Computed values

Formula & Symmetry & Case & Theory & Remark & Result & expt. \\
\hline
rutile TiO2 & P42/mnm, No. 136 & Cu substitutional on Ti, charge 0, spin 3/2, about C1 symmetry, nucleus: O with 3 Ti at 1.93 to 2.03 Å, 4.58 Å from the atom with the most spin, mean of 2 alike & PBEsol on HSE06 geometries & a lower, rearranged state exists & isotropic ¹⁷O hyperfine coupling a -1.17 MHz; axial ¹⁷O hyperfine coupling b (A∥ = a + 2b) -2.25 MHz; quadrupole coupling eQVzz/h of ¹⁷O 1.03 MHz; net spin on the atom (in its Voronoi cell) 0.040 electrons & - \\
a 6-atom Al cluster on α-cristobalite SiO2(101) with 4.9 F per nm² & - & lowest heaped or upright form & r2SCAN+rVV10 & - & shortest Al-Al distance within the cluster 2.55 Å; shortest distance to a surface F atom 3.47 Å; net Bader charge on the cluster 0.11 e; net Hirshfeld spin moment on the cluster 0.0 μB; adhesion energy against the free cluster frozen in this shape (positive if bound) 0.37 eV & - \\
gas-phase reaction GaH2(OiPr) → GaH + iPrOH & - & - & CCSD(T)//PBE0-D3(BJ) & not checked against measurements & activation enthalpy at 298 K (one step) 233.6 kJ/mol & - \\
reaction Co(EtCp)2* → Co(EtCp)* + (EtCp)* on Si-terminated CoSi2(111) & - & - & rev-vdW-DF2 & the saddle is mainly another motion than the bond's breaking & Co-C distance in the transition state (breaking bond) 2.08 Å; magnitude of the transition state's imaginary frequency (rigid slab) 112 cm-1; net Bader charge on the adsorbate in the transition state -0.17 e; zero-point correction to the forward barrier -0.14 eV & - \\
two-atom system of uncharged Kr and Pb in free space & - & lowest-energy electronic state found & scalar-relativistic r2SCAN & - & highest occupied orbital energy (0.35 Å apart) -4.67 eV; highest occupied orbital energy (0.4 Å apart) -3.49 eV; highest occupied orbital energy (0.45 Å apart) -2.08 eV; highest occupied orbital energy (0.5 Å apart) -3.33 eV; highest occupied orbital energy (0.6 Å apart) -3.09 eV; highest occupied orbital energy (0.7 Å apart) -3.09 eV & - \\
zincblende GaP & - & vacant P site, charge -2, spin 1/2, about C2 symmetry, nucleus: Ga with 3 P at 2.41 to 2.57 Å and 1 Ga at 2.84 Å, with the most spin, mean of 2 alike & PBEsol on HSE06 geometries & this charge is never the stable one & net spin on the atom (in its Voronoi cell) 0.140 electrons & - \\
dissociation of adsorbed SiN into adsorbed N and Si on Ru(10-15) & - & - & rev-vdW-DF2 & - & N-Si distance in the transition state (breaking bond) 2.58 Å; magnitude of the transition state's imaginary frequency (rigid slab) 164 cm-1; net Bader charge on the adsorbate in the transition state -0.35 e; zero-point correction to the forward barrier -0.03 eV & - \\
amorphous Ga2O3 & - & O atom (bonded to 3 Ga at 1.87 to 2.07 Å), defect-free, quenched sample 4 & HSE06 on r2SCAN geometries & such values missed their lab check; a learned potential made the glass & quadrupole coupling C_Q of ¹⁷O 5.97 MHz & - \\
bare TiN(100) & - & ordered monolayer of the carboxylic acid C9H18O2 (R-COOH → RCOO* + ½ H2, R = octyl), 3.2 molecules per nm², 2 per cell & optB88-vdW on rev-vdW-DF2 geometries & this kind of calculation missed its lab check; such changes were mostly too negative; noisy by about 0.05 eV & change in work function on coating 0.21 eV & - \\
two-atom system of uncharged Br and Cs in free space & - & lowest state found, head-on (180° c.m. scattering), c.m. energies & scalar-relativistic ωB97M-V & not checked against measurements & distance of closest approach (at 1000 eV) 0.691 Å; distance of closest approach (at 3000 eV) 0.4841 Å & - \\
gas-phase reaction NbF4Br → NbF4 + Br & - & - & a collision-limit estimate on r2SCAN-D4//PBE0-D3(BJ) & not checked against measurements & log10 of an upper bound on the high-pressure rate constant in s⁻¹ (200 °C) -17.4; log10 of an upper bound on the high-pressure rate constant in s⁻¹ (300 °C) -11.4; log10 of an upper bound on the high-pressure rate constant in s⁻¹ (400 °C) -7.2 & - \\
amorphous Al2O3 with 7.2 OH per 100 Å² of surface & - & reaction [C2H3O2]* + MoCl5 → Cl* + [C2H3O2]MoCl4* at a full inhibitor layer of acetic acid (bound by AcOH + OH* → C2H3O2* + H2O; 5.4 per nm²), 1.11 nm² surface unit cell, gas-phase pressure of 10 Pa & transition-state theory on rev-vdW-DF2//r2SCAN+rVV10 & not checked against measurements; an unconfirmed saddle; one patch of a glass that a learned potential made; other bonds change too; the reference layer relaxed to a lower form; the slab has a lower form; with estimated vibrations & Arrhenius activation energy of the reaction from the adsorbed state (400 °C) 2.12 eV; log10 of the rate constant of the reaction from the adsorbed state in s⁻¹ (400 °C) -2.7; log10 of the reverse rate constant in s⁻¹ (400 °C) 4.6; log10 of the forward rate per site in s⁻¹, ignoring the reverse reaction (400 °C) -11.7 & - \\
bare (110) face of tungsten & - & reaction ZrCp(NMe2)3 → Zr(C5H5)(NMe2)2* + NMe2* (ZrCp(NMe2)3 = (cyclopentadienyl)tris(dimethylamido)zirconium), 1.13 nm² periodic slab model & r2SCAN+rVV10 & crowded by its periodic images & Zr-N distance at the transition state (a bond that the reaction breaks) 2.83 Å; lower bound on the transition state's imaginary frequency 123 cm-1 & - \\
adsorbed PF on Rh(111) & - & - & rev-vdW-DF2 & - & net Bader charge on the adsorbate 0.17 e; work function change on adsorption (one adsorbate per 1.01 nm²) 0.10 eV; highest harmonic wavenumber of the adsorbate 817 cm-1 & - \\
glassy Si2N2O & - & reaction Si-O + NH3 → Si-NH2 + H-O of one molecule with one Si-O bond, unreacted molecule next to one representative bond, d(Si–O) = 1.61 Å, ∠Si–O–Si = 122°, attacked Si bound to 3 O + 1 N, leaving O to 2 Si & r2SCAN+rVV10 & a learned potential made the glass; other bonds change too & distance from the attacked Si to the leaving O 1.60 Å; distance from the attacked Si to the molecule's N 2.92 Å; distance from the molecule's N to the transferred H 1.03 Å; distance from the leaving O to the transferred H 2.61 Å & - \\
8-formula-unit SrTiO3 perovskite supercell with 4 Ca substituted for Sr & - & one quasi-random cell, (001) film clamped to the lattice of SrMoO3, space group Pm & r2SCAN+rVV10 & not checked against measurements; for one orientation of the dopants & largest displacement of O from its ideal site 0.42 Å & - \\
4H-SiC & - & S substitutional on C, lowest-energy configuration for each charge state & r²SCAN & not checked against measurements & transition level above valence band (+1/0) 2.30 eV; pressure coefficient of the transition level's height above the valence band (+1/0) 5 meV/GPa; pressure coefficient of the transition level's depth below the conduction band (+1/0) -3 meV/GPa & SiC (4H, P63mc): defect level below the conduction band = 275 meV (for S, donor, shallower level, assigned to hexagonal site, Hall effect) \\
the reaction H2* → 2 H* on Mo(110) precovered with 5.3 Cl per nm² & - & 1.12 nm² cell & RPBE//rev-vdW-DF2 & the reactant is unbound in this method, so this means little & activation barrier from the adsorbed reactant 0.09 eV & - \\
isolated Co atom on defective free-standing ML GaS (one V_S, upper face) & - & - & RPBE on r2SCAN+rVV10 geometries & not checked against measurements; leaving the opening costs more & barrier to pass through the sheet from its deepest site 3.00 eV & - \\
gas-phase reaction SiH3(SiMe3) → SiH3 + SiMe3 & - & - & ωB97M(2)//PBE0-D3(BJ) & - & bond dissociation enthalpy at 298 K 329.4 kJ/mol & - \\
TS for the abstraction MoO2F2 + CH3 → MoO2F + CH3F in the gas phase & - & doublet reaction channel & ωB97X-D3(BJ) & - & magnitude of the imaginary frequency 1000 cm-1; Mo-C distance (additional bond between the two reactants) 3.45 Å; Mo-C Mayer bond order (additional bond between the two reactants) 0.29; total Hirshfeld charge on the first reactant's atoms -0.22 e; net spin population on the first reactant's atoms 0.54 & - \\
atomic Cl on AlN(0001) with NH2 on 75% and NH3 on 25% of the top Al atoms & - & adsorbate loading of 1.00 per nm² & rev-vdW-DF2//r2SCAN+rVV10 & not checked against measurements; the slab has an unscreened polarization field & adsorption energy (negative if bound) -1.37 eV; adsorption energy (against half a free Cl2 molecule) 0.05 eV & - \\
reaction Ta(N(CH3)2)2(NH2)* → Ta(N(CH3)2)2(NH)* + H* on N-terminated ε-TaN(10-11) & - & - & harmonic transition-state theory on optB88-vdW//rev-vdW-DF2 & the same calculation in rev-vdW-DF2 missed its lab check on barriers & log10 of the forward rate constant in s⁻¹ (200 °C) 4.8; log10 of the forward rate constant in s⁻¹ (300 °C) 6.2; log10 of the forward rate constant in s⁻¹ (400 °C) 7.2; log10 of the backward rate constant in s⁻¹ (300 °C, per site at unit coverages) -9.3 & - \\
bare Ir(111) & - & surface Ir atom (bonded to H and 9 Ir; 0.1 Å above the adsorbate-free surface's top heavy atom; one of 2 alike) beside the adsorbed product of the step H2 → H* + H* (H2 dissociates at a bond to H), coverage 0.98 per nm² & RPBE ΔSCF on r2SCAN+rVV10 geometries & the product may have lower forms & core-level Ir 4f7/2 binding energy (from the Fermi level, calibrated to one measured line) 60.54 eV; core-level Ir 4f7/2 binding-energy shift (relative to the substrate's own line) -0.27 eV & - \\
aqueous conversion of [Co(OH)(H2O)5]⁺ (octahedral, quartet) to [Co(OH)(H2O)4]⁺ (trigonal bipyramidal, quartet) & - & equation balanced using liquid H2O & ωB97M-V/SMD//B3LYP-D4 with no outer waters & not checked against measurements & standard Gibbs energy change at 25 °C 5.8 kJ/mol & - \\
amorphous In-Ga-Zn oxide (In:Ga:Zn = 10:1:1) & - & O atom (bonded to 4 In; 2.47 Å from the defect) at an O vacancy (charge +2; the missing O was bonded to 3 In and 1 Zn; nearest metals In at 2.5 Å, In at 2.5 Å, In at 2.6 Å, Zn at 2.7 Å and In at 3.3 Å) & r²SCAN & not checked against measurements; a learned potential made the glass; without the cell's charged background, about 0.2 eV higher per unit of positive charge; with the core hole its sign may differ & initial-state O 1s binding-energy shift (relative to its element's mean in the defect-free film) 0.19 eV; initial-state O 1s binding-energy shift (relative to the same atom without the defect) 0.37 eV & - \\
two-atom system of uncharged S and Mn in free space & - & lowest electronic state obtained, classical binary collision, repulsive part of the potential only, energy in the centre-of-mass frame & scalar-relativistic LDA & not checked against measurements & momentum-transfer cross section (at 100 eV) 2.93 Å²; momentum-transfer cross section (at 300 eV) 1.79 Å²; momentum-transfer cross section (at 1000 eV) 0.892 Å²; momentum-transfer cross section (at 3000 eV) 0.411 Å² & - \\
Cl substituting for Sc at the Σ5 (310)[001] symmetric tilt grain boundary in L1_2-Al3Sc & - & replacing the most tightly squeezed scandium atom, one solute atom for every 1.06 nm² & r²SCAN & not checked against measurements & segregation energy from a substitutional site in bulk Al3Sc (negative if bound) -0.23 eV & - \\
NiSi & Pnma, No. 62 & Ru substitutional on Ni, chemical potentials bounded by the elemental phases or spontaneous vacancy formation, competing compounds not considered & PBEsol on r2SCAN geometries & not checked against measurements & solution energy (Ni-rich, Ru from bulk Ru) 0.06 eV; solution energy (Si-rich, Ru from bulk Ru) -1.13 eV & - \\
PtAl & P213 & free-standing 2.93 nm thick (100) film, 24 atomic layers, both faces Al/Pt-terminated and cut 0.92 Å above the next Al/Pt layer, 300 K, current along the more conductive in-plane <100> axis & PBEsol + non-self-consistent spin-orbit coupling on rescaled r2SCAN geometries & not checked against measurements & ballistic conductance per width (Fermi level shifted by -0.2 eV) 9.75 G₀/nm; ballistic conductance per width (Fermi level shifted by -0.1 eV) 7.42 G₀/nm; ballistic conductance per width (Fermi level shifted by +0.1 eV) 6.57 G₀/nm; ballistic conductance per width (Fermi level shifted by +0.2 eV) 7.59 G₀/nm & - \\
gas-phase ligand exchange Si(CH3)3(N(CH3)2) + Al(CH3)3 → Si(CH3)4 + Al(N(CH3)2)(CH3)2 & - & - & ωB97X-D3(BJ) & - & Si-C distance (new bond in the first product) 1.88 Å; Si-C Mayer bond order (new bond in the first product) 1.12; Hirshfeld charge on the Si in the first product 0.39 e; Al-N distance (new bond in the second product) 1.78 Å; Al-N Mayer bond order (new bond in the second product) 1.14; Hirshfeld charge on the Al in the second product 0.57 e & - \\
B (interstitial) at the (111) Al3Sc // (0001) Ru coincidence interface & - & one impurity atom per 0.87 nm², near-coincidence match of 3:13 surface cells, in-plane rotation 16.1°, misfit accommodated by straining the ruthenium 2.7% and 2.7% & GGA-PBEsol & not checked against measurements; an idealized interface, with no sites tried inside the Ru & segregation energy from an interstitial site in bulk Al3Sc (negative if bound) (most stable site) -1.40 eV & - \\